Calculated properties

Al2SeS, sheet, on the lattice of Ga2SeS | PET-MAD-S 1.6 (machine-learned potential) (remark: without LO-TO splitting) | highest zone-center phonon 457 cm⁻¹